Formula  Space group  System  Method  Remark  Result
Zr2Zn3  Cmcm  (001) surface, 8.4 Å film  DFT-LDA  -  density of states within about 0.2 eV of the Fermi energy 1.172 states/eV per atom
Li2MgIn  Fm-3m  -  r2SCAN+SOC  -  density of states within about 0.2 eV of the Fermi energy 0.286 states/eV per atom; Fermi-surface average of vF 10.33 10⁵ m/s
tetragonal AlFe2  I4_1/amd  (001) face, 16.7 Å thick film  GGA-PBEsol  -  density of states within about 0.2 eV of the Fermi energy 0.797 states/eV per atom; spin polarisation near the Fermi level -44.89 %; highest spin moment of any atom 2.295 μB
MoAs2  Cmc21  (110) surface, 9.3 Å film  r2SCAN+SOC  -  density of states within about 0.2 eV of the Fermi energy 0.599 states/eV per atom
Bi4Pt2Rh  -  thin film exposing the (001) face, around 12 Å in thickness, indices relative to the ordered structure's axes, outermost Bi exchanged for As  HSE06 hybrid DFT  -  density of states within about 0.2 eV of the Fermi energy 0.406 states/eV per atom
Sc3PtGa5  P-62m  (10-10) surface, 11.4 Å film  r2SCAN meta-GGA  -  density of states within about 0.2 eV of the Fermi energy 0.519 states/eV per atom
tetragonal Nb3Ti2N5  I4/mmm  -  BEEF-vdW  -  density of states within about 0.2 eV of the Fermi energy 0.448 states/eV per atom
tetragonal Al4Cu  I4/mmm  -  DFT-LDA  -  density of states within about 0.2 eV of the Fermi energy 0.343 states/eV per atom
tetragonal Ti2Ba3O6  I4/mmm  (101) face, 7.8 Å thick film  GGA-PBEsol  -  density of states within about 0.2 eV of the Fermi energy 0.678 states/eV per atom
CaIrInGa2Al  Pmma  (001) surface, 21.3 Å film  OFR2  -  density of states within about 0.2 eV of the Fermi energy 0.387 states/eV per atom
orthorhombic InTi5  Cmmm  (010) face, 12.5 Å thick film  r2SCAN meta-GGA  -  density of states within about 0.2 eV of the Fermi energy 1.575 states/eV per atom
tetragonal CuMoTi2  P4/mmm  (110) face, 8.9 Å thick film  DFT-LDA  -  density of states within about 0.2 eV of the Fermi energy 1.062 states/eV per atom
orthorhombic GaInCa3  Cmcm  -  GGA-PBEsol  -  density of states within about 0.2 eV of the Fermi energy 0.533 states/eV per atom
trigonal Sn2Ir2Zn  P-3m1  (10-11) face, 12.4 Å thick film  HSE06 hybrid DFT  -  density of states within about 0.2 eV of the Fermi energy 0.348 states/eV per atom
HfTa5W6  Immm  (001) surface, 20.5 Å film  r2SCAN meta-GGA  -  density of states within about 0.2 eV of the Fermi energy 0.904 states/eV per atom
CoCu2  P-6m2  (11-20) surface, 3.7 Å film  HSE06 hybrid DFT  -  density of states within about 0.2 eV of the Fermi energy 0.210 states/eV per atom; highest spin moment of any atom 2.235 μB
tetragonal BiIn3Te4  I4/mmm  (100) face, 15.6 Å thick film  HSE06 hybrid DFT  -  density of states within about 0.2 eV of the Fermi energy 0.455 states/eV per atom
tetragonal AlPd4Sc5  P4/mmm  (110) face, 7.0 Å thick film  HSE06 hybrid DFT  -  density of states within about 0.2 eV of the Fermi energy 0.529 states/eV per atom
Pd4Nb5As4  -  thin film exposing the (110) face, around 7 Å in thickness  r2SCAN meta-GGA  -  density of states within about 0.2 eV of the Fermi energy 0.424 states/eV per atom
hexagonal AuYSi  P-6m2  (11-20) face, 8.5 Å thick film  r2SCAN meta-GGA  -  density of states within about 0.2 eV of the Fermi energy 0.433 states/eV per atom
SrSb2  P21/m  (110) surface, 12.7 Å film  HSE06 hybrid DFT  -  density of states within about 0.2 eV of the Fermi energy 0.359 states/eV per atom
GdCu  Pm-3m  -  optPBE-vdW  -  density of states within about 0.2 eV of the Fermi energy 0.874 states/eV per atom; Fermi-surface average of vF 4.264 10⁵ m/s; spin polarisation near the Fermi level -7.97 %; highest spin moment of any atom 6.786 μB
hexagonal GaNi2Ca  P6_3/mmc  (10-10) face, 10.6 Å thick film  vdW-DF3-opt1  doubtful  density of states within about 0.2 eV of the Fermi energy 0.791 states/eV per atom
Nb2FeGa3  P63/mmc  (10-10) surface, 13.1 Å film  GGA-PBEsol  -  density of states within about 0.2 eV of the Fermi energy 0.641 states/eV per atom; spin polarisation near the Fermi level -9.28 %; highest spin moment of any atom 1.274 μB